Simulation summary

formula	symmetry	system	method	defect relaxation volume for q = 0 [Å^3]	biaxial strain coefficient of the formation energy, (001) plane, tensile strain positive, charge state q = 0 [meV/%]	lowest slope of formation energy vs. tensile strain among defect orientations, uniaxial stress along [110], charge 0 [meV/%]	rate of change of the formation energy with uniaxial-stress tensile strain along [110], q = 0, highest value over orientations [meV/%]
diamond cubic Si	Fd-3m	C on Si's site next to interstitial H, in its lowest form at each charge	r²SCAN	-10.4	79	-18	92